PbGaIO<sub>6</sub> (No. 149), (11-20) face, slab thickness = 7.8 Å / HSEsol / calculated smallest valence-to-conduction band gap at the same k-point 3.441 eV
HfIn<sub>2</sub>Se<sub>3</sub> (No. 11) / HSE / calculated energy gap 0.6 eV
Bi<sub>2</sub>U (No. 129), magnesium at the bismuth position (5-fold site), 12.5% Mg doping / GGA-PBEsol (remark: not the ground state) / unit-cell edge length a 4.449 angstrom / lattice parameter c 8.654 angstrom / average nearest-neighbor distance at the 5-coordinate dopant site 3.207 angstrom / change in average atomic volume 0.125 %
ordered Cd<sub>0.5</sub>Zn<sub>0.5</sub>Te (No. 26), (010) face, slab thickness = 7.7 Å / LDA / E<sub>vac</sub> − E<sub>CBM</sub> 3.9 eV
Rb<sub>2</sub>TeBr<sub>3</sub>ClI<sub>2</sub> (No. 8) / r²SCAN / bulk modulus B 10 GPa
Ba<sub>2</sub>Se<sub>3</sub> (No. 36), (010) face, slab thickness = 13.2 Å / r²SCAN (remark: doubtful: it includes the strain energy of another functional's geometry) / γ<sub>surf</sub> 0.4 J/m^2
Mo<sub>2</sub>C (No. 166), (11-20) face, slab thickness = 5.9 Å / HSE / mean density of states in a window of roughly ±0.2 eV centred on E<sub>F</sub> 0.475 states/eV per atom
VTaHfSi<sub>6</sub> (No. 3), scandium at the tantalum position, site fraction 1/4 / MS-B86bl / mean density of states in a window of roughly ±0.4 eV centred on E<sub>F</sub> 0.308 states/eV per atom